Calculated properties

beta-gallium(III) oxide, zinc-iron pair (Zn_Ga–Fe_Ga), charge +1, spin 3/2, on the Ga site with 4 O at a mean 1.84 Å and the Ga site with 6 O at a mean 2.00 Å, about C1 symmetry, nucleus: Ga with 6 O at 1.91 to 2.16 Å, 3.09 Å from the atom with the most spin
functional: r2SCAN on HSE06 geometries
remark: the ground state is unsure; the isotropic part lacks core polarization; in a test radical the isotropic part was over 25% off the all-electron value
A_iso(⁶⁹Ga): 8.20 MHz
b(⁶⁹Ga) (axial hf term, A∥ = a + 2b): 1.68 MHz

gallium(III) nitride (GaN), hydrogen-tin pair (H_i–Sn_Ga), charge +1, spin 1/2, about Cs symmetry, nucleus: Ga with 4 N at 1.93 to 1.95 Å, 3.27 Å from the atom with the most spin, mean of 2 alike
functional: r2SCAN on HSE06 geometries
remark: this charge is never the stable one; the isotropic part lacks core polarization; in a test radical the isotropic part was over 25% off the all-electron value
A_iso(⁶⁹Ga): 34.9 MHz
b(⁶⁹Ga) (axial hf term, A∥ = a + 2b): 3.19 MHz